## Nb4WSe10 (R3m)
r2SCAN+rVV10 results
elastic constant C11: 158 GPa
elastic constant C12: 52.4 GPa
elastic constant C13: 10.9 GPa
elastic constant C33: 45.6 GPa
elastic constant C44: 12.2 GPa
elastic constant C14: -3.1 GPa

## InAu3Ba4 (Pmm2)
DFT (r2SCAN) results
elastic constant C44: 14.0 GPa
elastic constant C55: 10.5 GPa
elastic constant C66: 13.9 GPa

## Ca2MgWN4 (Pmn21)
DFT (r2SCAN) results
remark: elastically unstable
elastic constant C11: 159 GPa
elastic constant C12: 78.1 GPa
elastic constant C13: 70.7 GPa
elastic constant C22: 177 GPa
elastic constant C23: 93.9 GPa
elastic constant C33: 109 GPa

## NiMg2Ge2 (C2/m)
DFT (r2SCAN) results
elastic constant C44: 23.3 GPa
elastic constant C55: 66.0 GPa
elastic constant C66: 26.2 GPa
elastic constant C15: 5.8 GPa
elastic constant C25: 13.0 GPa
elastic constant C35: -2.0 GPa

## Hf3S (Cmcm)
DFT (r2SCAN) results
elastic constant C11: 171 GPa
elastic constant C12: 117 GPa
elastic constant C13: 158 GPa
elastic constant C22: 197 GPa
elastic constant C23: 65.7 GPa
elastic constant C33: 145 GPa

## C26H19N3O6 (C2)
r2SCAN+rVV10 results
elastic constant C46: 2.4 GPa

## C2H9FeNO7P2 (P-1)
r2SCAN+U+rVV10 results
elastic constant C24: 5.4 GPa
elastic constant C25: -5.7 GPa
elastic constant C26: 5.0 GPa
elastic constant C34: -7.5 GPa
elastic constant C35: -6.2 GPa
elastic constant C36: -2.0 GPa

## PrCo4B (P6/mmm)
DFT (r2SCAN) results
elastic constant C11: 238 GPa
elastic constant C12: 114 GPa
elastic constant C13: 97.1 GPa
elastic constant C33: 282 GPa
elastic constant C44: 70.5 GPa

## Ag2Mg5La (Immm)
DFT (r2SCAN) results
elastic constant C11: 52.5 GPa
elastic constant C12: 41.9 GPa
elastic constant C13: 47.5 GPa
elastic constant C22: 77.5 GPa
elastic constant C23: 31.3 GPa
elastic constant C33: 75.6 GPa

## Ni21Ti2B6 (Fm-3m)
DFT (r2SCAN) results
elastic constant C11: 377 GPa
elastic constant C12: 185 GPa
elastic constant C44: 106 GPa

## MnSb2O6Se (C2/c)
r2SCAN+U results
elastic constant C11: 102 GPa
elastic constant C12: 33.6 GPa
elastic constant C13: 17.5 GPa
elastic constant C22: 90.9 GPa
elastic constant C23: -5.7 GPa
elastic constant C33: 63.3 GPa

## BaV2(P2O7)2 (P-1)
r2SCAN+U results
elastic constant C11: 160 GPa
elastic constant C12: 33.8 GPa
elastic constant C13: 15.8 GPa
elastic constant C22: 139 GPa
elastic constant C23: 15.9 GPa
elastic constant C33: 95.6 GPa